Simulation summary

* monoclinic Co3NiRu2 (space group Pm, No. 6): DFT (LDA) DOS near EF (about ±0.4 eV) 1.384 states/eV per atom, spin polarization P close to the Fermi level -9.74 %, highest spin moment of any atom 1.574 Bohr magnetons